{"formula": "AgCa2AlTe4", "sg": "I-42m", "xc": "r²SCAN", "K0 [GPa]": 33}
{"formula": "Zr2PdMn3Al2", "sg": "P3m1", "xc": "MACE-MPA-0 (machine-learned potential)", "K0 [GPa]": 80}
{"formula": "NaCl-type InTe", "experimental value": "bulk modulus = 69.7 GPa (6-coordinate)", "xc": "GGA-PBEsol", "K0 [GPa]": 49}
{"formula": "orthorhombic Mg3Sb2O8", "sg": "Cmce, No. 64", "xc": "PET-OMat-S (machine-learned potential)", "K0 [GPa]": 95}
{"formula": "triclinic C10H12As2O4", "sg": "P-1, No. 2", "xc": "rVV10", "K0 [GPa]": 13}
{"formula": "tetragonal Gd2Au2In", "sg": "P4/mbm, No. 127", "xc": "MACE-MPA-0 (machine-learned potential)", "K0 [GPa]": 79}
{"formula": "tetragonal Sc3AuIn2", "sg": "P4/mmm, No. 123", "xc": "GGA-PBEsol", "K0 [GPa]": 84}
{"formula": "trigonal Ir4NiCu", "sg": "P3m1, No. 156", "xc": "PET-OMat-S (machine-learned potential)", "K0 [GPa]": 262}
{"formula": "trigonal CsK5As2", "sg": "P3m1, No. 156", "case": "in the CsK5P2 lattice", "xc": "r²SCAN", "K0 [GPa]": 18}
{"formula": "rhombohedral RbK2Cu3P2", "sg": "R-3m, No. 166", "xc": "r²SCAN", "K0 [GPa]": 29}
{"formula": "orthorhombic Lu3NbO7", "sg": "Pnma, No. 62", "xc": "r²SCAN", "K0 [GPa]": 149}
{"formula": "orthorhombic Sc3RhNi2Ge3", "sg": "Amm2, No. 38", "xc": "SevenNet-l3i5 (machine-learned potential)", "K0 [GPa]": 127}